First-principles data

HSE gives an iron atom occupying a hafnium lattice site (Fe_Hf) in zircon-type HfO₄Si (net charge 0, spin quantum number 3, approx. C1 local symmetry) (remark: the ground state is unsure) a total spin population on the Fe atoms of 4.36 electrons, a total spin population on the Hf atoms of -0.01 electrons, a total spin population on the O atoms of 1.64 electrons and a total spin population on the Si atoms of 0.01 electrons.